When Te-doped AlP (F-43m, 7.6×10²⁰ cm⁻³, 3.12% of P sites substituted) (periodic array of neutral dopants, at the undoped r2SCAN lattice, no spin-orbit coupling) is calculated with TASK on r²SCAN geometries (remark: not checked against measurements), the E_V(doped) − E_V(undoped) with the host cores aligned is -0.041 eV, the remaining spectral weight at the top of the valence band is 100 %, the Te contribution to the valence band maximum is 3.6 %, the CBM shift upon doping, with host-core alignment is -0.095 eV, the spectral weight retained by the conduction band edge is 99 % and the Te character at the bottom of the conduction band is 2.4 %.
When MgZnO2 (Pmc21) with W on 12.5% of the Mg sites (2.6×10²¹ cm⁻³) (ordered alloy, periodic array of neutral dopants, at the undoped r2SCAN lattice, no spin-orbit coupling) is calculated with LAK on r²SCAN geometries (remark: not checked against measurements; the host is distorted throughout the cell), the E_V(doped) − E_V(undoped) with the host cores aligned is -0.066 eV, the remaining spectral weight at the top of the valence band is 58 %, the W contribution to the valence band maximum is 0.3 % and the minority-spin VBM minus majority-spin VBM is 0.021 eV.
When Si-doped AlAs (F-43m, 6.8×10²⁰ cm⁻³, 3.12% of As sites substituted) (periodic array of neutral dopants, at the undoped r2SCAN lattice, no spin-orbit coupling) is calculated with HSE06 on r²SCAN geometries (remark: not checked against measurements), the E_V(doped) − E_V(undoped) with the host cores aligned is 0.179 eV, the remaining spectral weight at the top of the valence band is 86 %, the Si contribution to the valence band maximum is 9.2 %, the CBM shift upon doping, with host-core alignment is 0.036 eV, the spectral weight retained by the conduction band edge is 99 % and the Si character at the bottom of the conduction band is 0.9 %.
We ran r²SCAN on r²SCAN+rVV10 geometries on 2H-MoTe2 (P63/mmc) with O on 1% of the Te sites (2.6×10²⁰ cm⁻³) (bulk layered crystal, periodic array of neutral dopants, at the undoped r2SCAN+rVV10 lattice, no spin-orbit coupling) (remark: not checked against measurements) and found that its E_V(doped) − E_V(undoped) with the host cores aligned is 0.034 eV, its remaining spectral weight at the top of the valence band is 95 %, its O contribution to the valence band maximum is 1.0 %, its CBM shift upon doping, with host-core alignment is 0.021 eV, its spectral weight retained by the conduction band edge is 96 % and its O character at the bottom of the conduction band is 0.2 %.
When rhombohedral InGaZnO4 (R3m) with Sb substituting for 11.1% of the Zn (1.4×10²¹ dopants per cm³) (crystal with Ga and Zn in separate layers, periodic array of neutral dopants, at the undoped r2SCAN lattice, site symmetry m, no spin-orbit coupling) is calculated with HSE06 on r²SCAN geometries (remark: not checked against measurements; another form is close in energy, and other methods may prefer it), the E_V(doped) − E_V(undoped) with the host cores aligned is -0.150 eV, the remaining spectral weight at the top of the valence band is 73 %, the Sb contribution to the valence band maximum is 0.2 %, the CBM shift upon doping, with host-core alignment is 0.336 eV, the spectral weight retained by the conduction band edge is 66 % and the Sb character at the bottom of the conduction band is 11 %.
We ran r2SCAN on AlAs (F-43m) with S on 3.12% of the As sites (6.8×10²⁰ cm⁻³) (periodic array of neutral dopants, at the undoped r2SCAN lattice, no spin-orbit coupling) (remark: not checked against measurements) and found that its E_V(doped) − E_V(undoped) with the host cores aligned is -0.057 eV, its remaining spectral weight at the top of the valence band is 97 %, its S contribution to the valence band maximum is 0.8 %, its CBM shift upon doping, with host-core alignment is -0.048 eV, its spectral weight retained by the conduction band edge is 97 % and its S character at the bottom of the conduction band is 3.2 %.
When MgZnO2 (Pmc21) with Al on 3.12% of the Mg sites (6.6×10²⁰ cm⁻³) (ordered alloy, periodic array of neutral dopants, at the undoped r2SCAN lattice, no spin-orbit coupling) is calculated with TASK on r²SCAN geometries (remark: not checked against measurements), the E_V(doped) − E_V(undoped) with the host cores aligned is -0.014 eV, the remaining spectral weight at the top of the valence band is 95 %, the Al contribution to the valence band maximum is 0.0 %, the CBM shift upon doping, with host-core alignment is -0.096 eV, the spectral weight retained by the conduction band edge is 99 % and the Al character at the bottom of the conduction band is 0.6 %.
When O-doped AlP (F-43m, 3.8×10²⁰ cm⁻³, 1.56% of P sites substituted) (periodic array of neutral dopants, at the undoped r2SCAN lattice, site symmetry 3m, no spin-orbit coupling) is calculated with TASK on r²SCAN geometries (remark: not checked against measurements), the E_V(doped) − E_V(undoped) with the host cores aligned is -0.008 eV, the remaining spectral weight at the top of the valence band is 95 %, the O contribution to the valence band maximum is 0.2 %, the minority-spin VBM minus majority-spin VBM is 0.004 eV, the CBM shift upon doping, with host-core alignment is 0.016 eV and the spectral weight retained by the conduction band edge is 94 %.
We ran TASK on r²SCAN geometries on orthorhombic MgZnO2 (Pmc2₁) doped with Nb at 3.12% of the Zn sites, i.e. 6.6×10²⁰ Nb per cm³ (ordered alloy, periodic array of neutral dopants, at the undoped r2SCAN lattice, no spin-orbit coupling) (remark: not checked against measurements) and found that its E_V(doped) − E_V(undoped) with the host cores aligned is -0.012 eV, its remaining spectral weight at the top of the valence band is 92 %, its Nb contribution to the valence band maximum is 0.0 %, its minority-spin VBM minus majority-spin VBM is 0.000 eV, its CBM shift upon doping, with host-core alignment is -0.055 eV and its spectral weight retained by the conduction band edge is 97 %.
When P-doped InSb (F-43m, 4.5×10²⁰ cm⁻³, 3.12% of Sb sites substituted) (periodic array of neutral dopants, at the undoped r2SCAN+rVV10 lattice, no spin-orbit coupling) is calculated with r2SCAN (remark: not checked against measurements), the E_V(doped) − E_V(undoped) with the host cores aligned is -0.023 eV, the remaining spectral weight at the top of the valence band is 98 %, the P contribution to the valence band maximum is 1.1 %, the CBM shift upon doping, with host-core alignment is -0.091 eV, the spectral weight retained by the conduction band edge is 96 % and the P character at the bottom of the conduction band is 2.0 %.
We ran TASK on r²SCAN geometries on diamond (Fd-3m) with Si on 0.781% of the C sites (1.4×10²¹ cm⁻³) (periodic array of neutral dopants, at the undoped r2SCAN lattice, no spin-orbit coupling) (remark: not checked against measurements) and found that its E_V(doped) − E_V(undoped) with the host cores aligned is 0.071 eV, its remaining spectral weight at the top of the valence band is 96 %, its Si contribution to the valence band maximum is 1.9 %, its CBM shift upon doping, with host-core alignment is -0.015 eV, its spectral weight retained by the conduction band edge is 98 % and its Si character at the bottom of the conduction band is 2.2 %.
When anatase TiO2 (I41/amd) with F on 0.781% of the O sites (4.6×10²⁰ cm⁻³) (periodic array of neutral dopants, at the undoped r2SCAN lattice, no spin-orbit coupling) is calculated with TASK on r²SCAN geometries (remark: not checked against measurements), the E_V(doped) − E_V(undoped) with the host cores aligned is -0.026 eV, the remaining spectral weight at the top of the valence band is 99 %, the F contribution to the valence band maximum is 0.0 %, the CBM shift upon doping, with host-core alignment is 0.021 eV, the spectral weight retained by the conduction band edge is 99 % and the F character at the bottom of the conduction band is 0.0 %.
We ran TASK on r²SCAN geometries on InP (F-43m) with Ga on 3.12% of the In sites (6.1×10²⁰ cm⁻³) (periodic array of neutral dopants, at the undoped r2SCAN+rVV10 lattice, no spin-orbit coupling) (remark: not checked against measurements) and found that its E_V(doped) − E_V(undoped) with the host cores aligned is -0.007 eV, its remaining spectral weight at the top of the valence band is 99 %, its Ga contribution to the valence band maximum is 0.5 %, its CBM shift upon doping, with host-core alignment is -0.038 eV, its spectral weight retained by the conduction band edge is 98 % and its Ga character at the bottom of the conduction band is 2.8 %.
We ran LAK on r²SCAN geometries on P-doped ZnSe (F-43m, 6.9×10²⁰ cm⁻³, 3.12% of Se sites substituted) (periodic array of neutral dopants, at the undoped r2SCAN lattice, no spin-orbit coupling) (remark: not checked against measurements) and found that its E_V(doped) − E_V(undoped) with the host cores aligned is 0.132 eV, its remaining spectral weight at the top of the valence band is 89 %, its P contribution to the valence band maximum is 9.2 %, its CBM shift upon doping, with host-core alignment is 0.080 eV, its spectral weight retained by the conduction band edge is 99 % and its P character at the bottom of the conduction band is 1.3 %.
When InGaZnO4:Sb (R3m) at a doping concentration of 7.7×10²⁰ cm⁻³ (6.25% of Ga replaced) (crystal with Ga and Zn in separate layers, periodic array of neutral dopants, at the undoped r2SCAN lattice, site symmetry 3m, no spin-orbit coupling) is calculated with LAK on r²SCAN geometries (remark: not checked against measurements; another form is close in energy, and other methods may prefer it), the E_V(doped) − E_V(undoped) with the host cores aligned is -0.001 eV, the remaining spectral weight at the top of the valence band is 98 % and the Sb contribution to the valence band maximum is 0.1 %.
When rhombohedral InGaZnO4 (R3m) with Y substituting for 11.1% of the Zn (1.4×10²¹ dopants per cm³) (crystal with Ga and Zn in separate layers, periodic array of neutral dopants, at the undoped r2SCAN lattice, no spin-orbit coupling) is calculated with HSE06 on r²SCAN geometries (remark: not checked against measurements), the E_V(doped) − E_V(undoped) with the host cores aligned is -0.167 eV, the remaining spectral weight at the top of the valence band is 74 %, the Y contribution to the valence band maximum is 0.5 %, the CBM shift upon doping, with host-core alignment is -0.133 eV, the spectral weight retained by the conduction band edge is 97 % and the Y character at the bottom of the conduction band is 1.2 %.
We ran LAK on r²SCAN geometries on Sn-doped GaAs (F-43m, 6.9×10²⁰ cm⁻³, 3.12% of As sites substituted) (periodic array of neutral dopants, at the undoped r2SCAN lattice, no spin-orbit coupling) (remark: not checked against measurements) and found that its E_V(doped) − E_V(undoped) with the host cores aligned is 0.250 eV, its remaining spectral weight at the top of the valence band is 78 %, its Sn contribution to the valence band maximum is 14 %, its CBM shift upon doping, with host-core alignment is 0.053 eV, its spectral weight retained by the conduction band edge is 87 % and its Sn character at the bottom of the conduction band is 0.2 %.
We ran TASK on r²SCAN geometries on silicon-doped cubic-phase SrTiO3 (Pm-3m) (Si on 3.7% of Ti sites, 6.2×10²⁰ Si atoms per cm³) (periodic array of neutral dopants, at the undoped r2SCAN lattice, no spin-orbit coupling) (remark: not checked against measurements) and found that its E_V(doped) − E_V(undoped) with the host cores aligned is 0.044 eV, its remaining spectral weight at the top of the valence band is 98 %, its Si contribution to the valence band maximum is 0.0 %, its CBM shift upon doping, with host-core alignment is 0.011 eV, its spectral weight retained by the conduction band edge is 90 % and its Si character at the bottom of the conduction band is 0.0 %.
When Nb_Mg-doped MgZnO2 (Pmc21) at 6.25% site fraction, 1.3×10²¹ Nb/cm³ (ordered alloy, periodic array of neutral dopants, at the undoped r2SCAN lattice, no spin-orbit coupling) is calculated with HSE06 on r²SCAN geometries (remark: not checked against measurements), the E_V(doped) − E_V(undoped) with the host cores aligned is -0.067 eV, the remaining spectral weight at the top of the valence band is 93 %, the Nb contribution to the valence band maximum is 0.3 %, the CBM shift upon doping, with host-core alignment is -0.210 eV, the spectral weight retained by the conduction band edge is 97 % and the Nb character at the bottom of the conduction band is 1.9 %.
We ran TASK on r²SCAN geometries on SnO2 (P42/mnm) with I on 3.12% of the O sites (1.7×10²¹ cm⁻³) (periodic array of neutral dopants, at the undoped r2SCAN lattice, site symmetry m, no spin-orbit coupling) (remark: not checked against measurements; the host is distorted throughout the cell; another form is close in energy, and other methods may prefer it) and found that its E_V(doped) − E_V(undoped) with the host cores aligned is -0.220 eV, its remaining spectral weight at the top of the valence band is 66 %, its I contribution to the valence band maximum is 4.5 %, its CBM shift upon doping, with host-core alignment is -0.033 eV, its spectral weight retained by the conduction band edge is 93 % and its I character at the bottom of the conduction band is 3.0 %.